DFT results

The (001) surface of TiGeSi [C2/c] (6.5 Å film) was studied in DFT (PBE), where its mean distance to the closest neighbouring atom equals 2.566 angstrom, its slab thickness d between the centres of the outermost atoms equals 4.761 angstrom and its shortest interatomic contact equals 2.458 angstrom.
Within DFT (PBE), a (110)-oriented surface of HZO [I4₁/a, #88] (3.6 Å film) is found to have a mean distance to the closest neighbouring atom of 1.996 angstrom, a slab thickness d between the centres of the outermost atoms of 1.924 angstrom and a shortest interatomic contact of 1.992 angstrom.
A sheet of Sn2GeSe6 [C2/m] (2 layers) was studied in PBE+D3(BJ), where its mean distance to the closest neighbouring atom equals 2.644 angstrom, its thickness d from the bottommost to the topmost atom equals 9.194 angstrom and its mean spacing of neighbouring layers equals 5.941 angstrom.
Within DFT (PBEsol), the (010) surface of PbCrO4 [Cmmm] (6.7 Å film) is found to have a mean distance to the closest neighbouring atom of 1.947 angstrom, a slab thickness d between the centres of the outermost atoms of 5.855 angstrom and a shortest interatomic contact of 1.827 angstrom.
Within DFT (PBEsol), a (100)-oriented surface of InGa₂PAs₂ [Imm2, #44] (4.0 Å film) is found to have a mean distance to the closest neighbouring atom of 2.385 angstrom, a slab thickness d between the centres of the outermost atoms of 2.667 angstrom and a shortest interatomic contact of 2.288 angstrom.
A (100)-oriented surface of Ti₂CSi [Pmn2₁, #31] (6.0 Å film) was studied in DFT (PBE), where its mean distance to the closest neighbouring atom equals 2.108 angstrom, its slab thickness d between the centres of the outermost atoms equals 4.722 angstrom and its shortest interatomic contact equals 1.962 angstrom.
Within DFT (PBE), a (010)-oriented surface of GaAl₅P₂As₄ [Cm, #8] (18.0 Å film) is found to have a mean distance to the closest neighbouring atom of 2.412 angstrom, a slab thickness d between the centres of the outermost atoms of 16.69 angstrom and a shortest interatomic contact of 2.341 angstrom.
The (001) surface of WMo2 [Fmmm] (6.6 Å film) was studied in DFT (PBEsol), where its mean distance to the closest neighbouring atom equals 2.654 angstrom, its slab thickness d between the centres of the outermost atoms equals 4.282 angstrom and its shortest interatomic contact equals 2.654 angstrom.
A (112̄0)-oriented surface of Ru₂Ni₂SiGe [P3m1, #156] (6.2 Å film) was studied in DFT (PBE), where its mean distance to the closest neighbouring atom equals 2.427 angstrom, its slab thickness d between the centres of the outermost atoms equals 4.465 angstrom and its shortest interatomic contact equals 2.351 angstrom.
A (112̄0)-oriented surface of Li₂BiNbO₆ [R3̄, #148] (5.3 Å film) was studied in DFT (PBE), where its mean distance to the closest neighbouring atom equals 1.952 angstrom, its slab thickness d between the centres of the outermost atoms equals 4.761 angstrom and its shortest interatomic contact equals 1.767 angstrom.
A (100)-oriented surface of TeSe [C2, #5] (16.7 Å film) was studied in DFT (PBEsol), where its mean distance to the closest neighbouring atom equals 2.596 angstrom, its slab thickness d between the centres of the outermost atoms equals 14.86 angstrom and its shortest interatomic contact equals 2.531 angstrom.
A (112̄0)-oriented surface of silver indium diselenide [P3m1, #156] (6.4 Å film) was studied in DFT (PBEsol), where its mean distance to the closest neighbouring atom equals 2.546 angstrom, its slab thickness d between the centres of the outermost atoms equals 5.025 angstrom and its shortest interatomic contact equals 2.479 angstrom.
A (112̄0)-oriented surface of WC-type niobium mononitride (5.8 Å film) was studied in DFT-LDA, where its mean distance to the closest neighbouring atom equals 2.091 angstrom, its slab thickness d between the centres of the outermost atoms equals 4.175 angstrom and its shortest interatomic contact equals 2.032 angstrom.
A (112̄0)-oriented surface of WSiC₂ [P3m1, #156] (7.8 Å film) was studied in DFT (PBE), where its mean distance to the closest neighbouring atom equals 1.902 angstrom, its slab thickness d between the centres of the outermost atoms equals 6.418 angstrom and its shortest interatomic contact equals 1.818 angstrom.
A (001) thin film of gadolinium mononitride (about 12 Å thick, with Y for the outermost Gd) was studied in DFT-LDA, where its mean distance to the closest neighbouring atom equals 2.343 angstrom, its thickness d from the bottommost to the topmost atom equals 9.610 angstrom and its shortest interatomic distance between a substituted site and the remainder of the film equals 2.323 angstrom.
A (100) thin film of rhodium germanide (about 9 Å thick, with As for the outermost Ge) was studied in DFT (PBE), where its mean distance to the closest neighbouring atom equals 2.451 angstrom, its thickness d from the bottommost to the topmost atom equals 7.707 angstrom and its shortest interatomic distance between a substituted site and the remainder of the film equals 2.432 angstrom.
Within DFT (PBE), a (100)-oriented surface of Ba₂TiMnSb₄ [I4̄m2, #119] (8.9 Å film) (remark: doubtful) is found to have a mean distance to the closest neighbouring atom of 2.960 angstrom, a slab thickness d between the centres of the outermost atoms of 8.429 angstrom and a shortest interatomic contact of 2.679 angstrom.
A (100)-oriented surface of HfCoNiSi₂ [P4/nmm, #129] (5.5 Å film) was studied in r2SCAN meta-GGA, where its mean distance to the closest neighbouring atom equals 2.305 angstrom, its slab thickness d between the centres of the outermost atoms equals 4.104 angstrom and its shortest interatomic contact equals 2.149 angstrom.
Within DFT (PBEsol), a (100)-oriented surface of PtCuAl₂ [P2₁, #4] (4.7 Å film) is found to have a mean distance to the closest neighbouring atom of 2.460 angstrom, a slab thickness d between the centres of the outermost atoms of 2.939 angstrom and a shortest interatomic contact of 2.435 angstrom.
Within DFT (PBE), a (112̄0)-oriented surface of RbLaO₂ [R3̄m, #166] (5.6 Å film) is found to have a mean distance to the closest neighbouring atom of 2.477 angstrom, a slab thickness d between the centres of the outermost atoms of 4.000 angstrom and a shortest interatomic contact of 2.252 angstrom.
Within DFT (PBEsol), a (100)-oriented surface of platinum digermanide [Pnnm, #58] (11.6 Å film) is found to have a mean distance to the closest neighbouring atom of 2.456 angstrom, a slab thickness d between the centres of the outermost atoms of 10.60 angstrom and a shortest interatomic contact of 2.444 angstrom.
A two-dimensional structure of GeSb₂SeTe₃ [R3m, #160] (1 layer) was studied in rev-vdW-DF2, where its mean distance to the closest neighbouring atom equals 2.925 angstrom, its thickness d from the bottommost to the topmost atom equals 10.87 angstrom and its lattice constant a equals 4.180 angstrom.
Within r2SCAN meta-GGA, the (110) surface of zinc-blende ZnSe [F-43m] (8.0 Å film) is found to have a mean distance to the closest neighbouring atom of 2.400 angstrom, a slab thickness d between the centres of the outermost atoms of 6.379 angstrom and a shortest interatomic contact of 2.388 angstrom.
Within PBE+D3(BJ), a sheet of Sn3S2Se4 [Cm] (2 layers) is found to have a mean distance to the closest neighbouring atom of 2.654 angstrom, a thickness d from the bottommost to the topmost atom of 9.216 angstrom and a mean spacing of neighbouring layers of 5.973 angstrom.